{"compound": "CdTe", "space_group": "F-43m", "system": "in hydrostatic tension", "method": "DFT-r2SCAN", "remark": "past the first instability in r2SCAN", "d(Cd–Te) of the most stretched bond at mean linear strain ε = 12% [Å]": 3.178, "d(Cd–Te) of the most stretched bond at mean linear strain ε = 14% [Å]": 3.235, "d(Cd–Te) of the most stretched bond at mean linear strain ε = 16% [Å]": 3.292, "d(Cd–Te) of the most stretched bond at mean linear strain ε = 18% [Å]": 3.349, "d(Cd–Te) of the most stretched bond at mean linear strain ε = 20% [Å]": 3.405}